Calculated properties

Compound  Space group  Method  E_mix (ref. Pt₂Pd₃Cu and Pt₂Ni₃Cu, both P4/mmm) [meV/atom]  νH  Polycrystalline longitudinal elastic wave velocity vl [km/s]  Shear sound speed (polycrystalline) [km/s]  θD from elastic constants [K]
Cu₂Ni₃Pd₃Pt₄  #139  PBEsol  20.60  0.346  4.708  2.282  322.5